* NiY2Zn (space group Amm2): r2SCAN Zn quadrupolar coupling magnitude 14.4 MHz, max. NQR freq. (Zn) 3.85 MHz
* GeI5LiRb2 (space group Cmc21): r2SCAN+rVV10 Ge quadrupolar coupling magnitude 20.2 MHz, max. NQR freq. (Ge) 3.36 MHz
* Ti2Cu2AuZn2 (space group R-3m): r2SCAN Cu quadrupolar coupling magnitude 6.59 MHz, max. NQR freq. (Cu) 3.31 MHz, EFG tensor eigenvalue Vzz for Zn 0.90 ×10²¹ V/m², EFG asymmetry parameter η at the Zn site 0.02, Zn quadrupolar coupling magnitude 2.65 MHz, max. NQR freq. (Zn) 0.794 MHz
* AsCl13PTa (space group Cmc21): r2SCAN+rVV10 As quadrupolar coupling magnitude 132 MHz, max. NQR freq. (As) 66.0 MHz, EFG tensor eigenvalue Vzz for P -0.31 ×10²¹ V/m², EFG asymmetry parameter η at the P site 0.70
* K2TcBr2Cl4 (space group C2/m): r2SCAN+rVV10 Tc quadrupolar coupling magnitude 8.62 MHz, max. NQR freq. (Tc) 1.44 MHz, EFG tensor eigenvalue Vzz for Br 30.7 ×10²¹ V/m², EFG asymmetry parameter η at the Br site 0.02, Br quadrupolar coupling magnitude 229 MHz, max. NQR freq. (Br) 115 MHz
* Ga2PtZr2 (space group P4/mbm): r2SCAN Ga quadrupolar coupling magnitude 12.9 MHz, max. NQR freq. (Ga) 7.23 MHz
* Cl4Cu2K (space group Fddd): r2SCAN+U+rVV10 Cu quadrupolar coupling magnitude 2.52 MHz, max. NQR freq. (Cu) 1.30 MHz, EFG tensor eigenvalue Vzz for Cl -8.58 ×10²¹ V/m², EFG asymmetry parameter η at the Cl site 0.34, Cl quadrupolar coupling magnitude 17.0 MHz, max. NQR freq. (Cl) 8.65 MHz
* Ba2AlTe3O12 (space group R-3m): r2SCAN Al quadrupolar coupling magnitude 0.873 MHz, max. NQR freq. (Al) 0.262 MHz, EFG tensor eigenvalue Vzz for Te -21.3 ×10²¹ V/m², EFG asymmetry parameter η at the Te site 0.12
* AlAu8Zn2 (space group C2/m): r2SCAN Al quadrupolar coupling magnitude 7.65 MHz, max. NQR freq. (Al) 2.08 MHz
* NbO6PaV (space group P-31c): r2SCAN+U V quadrupolar coupling magnitude 0.017 MHz, max. NQR freq. (V) 0.004 MHz, EFG tensor eigenvalue Vzz for O 2.73 ×10²¹ V/m², EFG asymmetry parameter η at the O site 0.90, O quadrupolar coupling magnitude 1.69 MHz, max. NQR freq. (O) 0.454 MHz
* BCNiZr (space group P4/nmm): r2SCAN Ni quadrupolar coupling magnitude 11.2 MHz, max. NQR freq. (Ni) 5.60 MHz, EFG tensor eigenvalue Vzz for B -1.42 ×10²¹ V/m², EFG asymmetry parameter η at the B site 0.00, B quadrupolar coupling magnitude 1.40 MHz, max. NQR freq. (B) 0.698 MHz
* Nb2Ti (space group I4/mmm): r2SCAN Nb quadrupolar coupling magnitude 2.71 MHz, max. NQR freq. (Nb) 0.452 MHz
* CaLa2N2 (space group Immm): r2SCAN La quadrupolar coupling magnitude 54.5 MHz, max. NQR freq. (La) 11.5 MHz, EFG tensor eigenvalue Vzz for N -0.81 ×10²¹ V/m², EFG asymmetry parameter η at the N site 0.73, N quadrupolar coupling magnitude 0.400 MHz, max. NQR freq. (N) 0.373 MHz
* Cu2LaO2Se2Y (space group P4mm): r2SCAN O quadrupolar coupling magnitude 0.844 MHz, max. NQR freq. (O) 0.253 MHz
* Al3BaGa (space group I4mm): r2SCAN Ga quadrupolar coupling magnitude 0.791 MHz, max. NQR freq. (Ga) 0.395 MHz
* CoMg6NiO8 (space group P4/mmm): r2SCAN+U Co quadrupolar coupling magnitude 110 MHz, max. NQR freq. (Co) 23.5 MHz